When a single oxygen vacancy with an added SH unit near the amorphous SiO$_2$/amorphous InGaZnO$_4$ heterointerface (0.8 angstroms inside the InGaZnO$_4$ (amorphous) from interface 1) is calculated with HSE (remark: one site in one model; a lower structure may be missing; the passivant doesn't stay bonded at the defect; includes a wider rearrangement of the stack; an unsure charge correction; not checked against measurements), the passivation reaction energy (negative if exothermic) exchanging atoms with orthorhombic S8 and H2 molecules (Fermi level at mid-gap of amorphous InGaZnO4) is -2.97 eV and the passivation reaction energy with H$_2$S as source and 1/2 H$_2$ as by-product, E$_F$ at mid-gap of amorphous InGaZnO$_4$ (negative if exothermic) is -2.54 eV.